Simulation summary

## Co₂Pt₃PdNi₂ (Pmm2, orthorhombic), -3% biaxial strain in the (100) plane
MACE-MPA-0 (machine-learned potential) results
energy relative to the unstrained cell: 23.71 meV/atom
mean in-plane stress, positive in tension: -10.03 GPa

## PtFe₃ (P4/mmm, tetragonal), on the lattice of MnFe3
PW91 results
net magnetic moment: 1.6 μB/atom
experiment: unstrained PtFe3 (Cu3Au (L1_2) type, ordered, Pm-3m): saturation moment per atom 2.2 μB (extrapolated to 0 K, magnetization)

## GeBi₂Te₄, nanosheet
MS2 results
electron affinity: 4.2 eV

## Hf₂ZrTiSe₈ (I-42m, tetragonal)
HSEsol results
calculated smallest direct gap: 1.049 eV

## Hf₃SnO₈ (Pmm2, orthorhombic)
r2SCAN results
remark: doubtful: it includes the strain energy of another functional's geometry
formation energy: -3.3 eV/atom

## Ga2AsSb (P-4m2), at 3 GPa
PBEsol results
density of states within about 0.2 eV of the Fermi level: 0.381 states/eV per atom

## BC2N (P2221), -2.4% biaxial strain in the (010) plane
PBE0 results
calculated band gap: 4.1 eV
experiment: unstrained BC2N (phase not stated): band gap 2.0 eV

## alumina (Al₂O₃) (R-3, rhombohedral)
GW (G0W0@PBE) results
calculated band gap: 8.3 eV
experiment: Al2O3 (hR10, R-3c): band gap 8.7 eV (ceramic, >99% purity)

## CdZnO₂ (P3m1, trigonal), +2.25% biaxial strain in the (0001) plane, other dimensions held
PET-OMat-S (machine-learned potential) results
remark: without LO-TO splitting
highest zone-center phonon frequency: 479 cm-1

## AlB2N3 (Cmcm)
LDA results
mean electron effective mass: 0.56 m_e

## Na₂BiSbO₆ (R3, rhombohedral), +1% biaxial strain in the (0001) plane, other dimensions held
r2SCAN results
remark: doubtful
hole mass (harmonic mean over directions): 5.623 m_e

## SrAsFeReO₆ (R3, rhombohedral)
PET-OMat-S (machine-learned potential) results
elastic constant C44: 20.72 GPa